DFT results

According to r2SCAN, ordered Co₃Ge₀.₅Si₀.₅(111) surface in P4/mmm has a surface formation energy of 2.15 J/m2.